Computed values

SnCd2Te3 [Pmn21] | DFT-PBEsol | formation enthalpy -0.25 eV atom⁻¹
NiV2Si [No. 123] | hybrid DFT (HSE06) | formation enthalpy -0.49 eV atom⁻¹
ZnCu2Au [No. 119] | DFT (LDA) | formation enthalpy -0.13 eV atom⁻¹
LaPt2Cu2 [P4/mmm] | PBEsol+SOC (remark: doubtful: it includes the strain energy of another functional's geometry) | formation enthalpy -0.53 eV atom⁻¹
InNaLi2Cl6 [No. 146] | DFT (LDA) (remark: doubtful: it includes the strain energy of another functional's geometry) | formation enthalpy -1.72 eV atom⁻¹
Ru2Mo3Cr [No. 166] | WC (remark: doubtful: it includes the strain energy of another functional's geometry) | formation enthalpy 0.30 eV atom⁻¹
AgAu [No. 129] | DFT (LDA) | formation enthalpy -0.03 eV atom⁻¹; vs experimental value: Ag0.5Au0.5 (alloy, Fm-3m): formation enthalpy -0.95 kcal/mol (solid solution)
NbW2C2Si [No. 38] | DFT (r2SCAN) | formation enthalpy -0.10 eV atom⁻¹
AlCa2O4 [No. 139] | r2SCAN+D3(BJ) | formation enthalpy -3.01 eV atom⁻¹
Rh3Nb2Ta [No. 123] | vdW-DF-cx (remark: doubtful: it includes the strain energy of another functional's geometry) | formation enthalpy -0.45 eV atom⁻¹
SnSc2S [No. 166] | MS-B86bl (remark: doubtful: it includes the strain energy of another functional's geometry) | formation enthalpy -1.22 eV atom⁻¹
In3ZnAsTe4 [No. 1] | r2SCAN+D3(BJ) | formation enthalpy -0.45 eV atom⁻¹
PtZrHfN [No. 187] | DFT (r2SCAN) | formation enthalpy -1.32 eV atom⁻¹
Ta2TiNi [P4mm] | hybrid DFT (HSE06) (remark: doubtful: it includes the strain energy of another functional's geometry) | formation enthalpy -0.09 eV atom⁻¹
MoWO5 [I4mm] | hybrid DFT (HSE06) | formation enthalpy -1.76 eV atom⁻¹
Zn2Cu2SrBa [No. 164] | r2SCAN+SOC | formation enthalpy -0.12 eV atom⁻¹
CuLaSe2 [No. 12] | DFT (r2SCAN) | formation enthalpy -1.50 eV atom⁻¹
BaCaOS [P63mc] | DFT-PBEsol | formation enthalpy -2.41 eV atom⁻¹
FeLuNO [No. 123] | DFT (r2SCAN) | formation enthalpy -1.67 eV atom⁻¹
Pd2NiNa2Se4 [No. 69] | DFT-PBEsol | formation enthalpy -0.55 eV atom⁻¹
Li2Mg2SbP [P4mm] | hybrid DFT (HSE06) | formation enthalpy -0.62 eV atom⁻¹
Tl2HgCl2 [No. 139] | OFR2 | formation enthalpy -0.75 eV atom⁻¹
SnTlAgCl3F3 [No. 1] | DFT (r2SCAN) | formation enthalpy -1.68 eV atom⁻¹
PtMoSe4 [No. 187] | mBEEF (remark: doubtful: it includes the strain energy of another functional's geometry) | formation enthalpy -0.18 eV atom⁻¹
Bi2KCsO4 [No. 5] | MACE-MPA-0 (machine-learned potential) | formation enthalpy -1.48 eV atom⁻¹
Mo2IrNi [Cmmm] | RPA@PBEsol (remark: doubtful: it includes the strain energy of another functional's geometry) | formation enthalpy -0.12 eV atom⁻¹
CdCaSr4O6 [No. 12] | OFR2 | formation enthalpy -2.56 eV atom⁻¹
La2SH4 [No. 166] | hybrid DFT (HSE06) (remark: doubtful: it includes the strain energy of another functional's geometry) | formation enthalpy -1.18 eV atom⁻¹
Cd2ZnHgSSe3 [No. 8] | hybrid DFT (HSE06) | formation enthalpy -0.67 eV atom⁻¹
AgCuGa2Se4 [I-42m] | PET-OMAD-S (machine-learned potential) | formation enthalpy -0.41 eV atom⁻¹
TiW2Si2C5 [No. 160] | r2SCAN+rVV10 | formation enthalpy 0.13 eV atom⁻¹
Zr3SiC [No. 221] | DFT (r2SCAN) | formation enthalpy -0.53 eV atom⁻¹